DFT results

Zr3HfO8 (space group I-42m), neutral vacancy on the O sublattice (V_O), 8i site at (0.25, 0.25, 0.85), O-rich conditions by r²SCAN => E_f 6.2 eV
CdBeSe2 (space group Pna21), Li on Cd's site by r2SCAN with HSE06 band edges (remark: further charges may be stable) => charge-state transition level (0/-) referenced to the VBM 0.29 eV, charge-state transition level (0/-) under the CBM 2.52 eV
BaPO3F (space group P2_1/c), (10-1) surface plane, OF-terminated, with F beneath by r²SCAN => out-of-plane displacement of outer oxygen atoms (positive away from the slab centre) -0.07 angstrom, out-of-plane displacement of outer fluorine atoms (positive away from the slab centre) 0.14 angstrom
La3AsO3 (space group C2/m), (001) surface, ending in O over La by r²SCAN => energy of occupied surface states above the valence band maximum 0.52 eV, energy of the lowest unoccupied surface state below the CBM 0.27 eV, direction-averaged surface stress (tensile positive) -0.2 N/m